DFT results

Calculations on a Zn atom (bonded to 4 O; 2.39 Å from the defect) at an O vacancy holding one H (charge +1; as H on metal; the missing O was bonded to 1 Ga and 3 Zn; nearest metals Ga at 1.7 Å, Zn at 2.0 Å, Zn at 2.3 Å, Zn at 2.4 Å and Zn at 3.4 Å) in amorphous Ga-Zn oxide (Ga:Zn = 1:5) with r2SCAN (remark: not checked against measurements; a learned potential made the glass; without the cell's charged background, about 0.2 eV higher per unit of positive charge; with the core hole its sign may differ) yield a Zn 1s binding energy shift in the initial-state approximation, relative to the Zn mean in the pristine film of 0.45 eV and a ΔE_B(Zn 1s, initial state) with respect to the same site in the defect-free cell of 0.31 eV.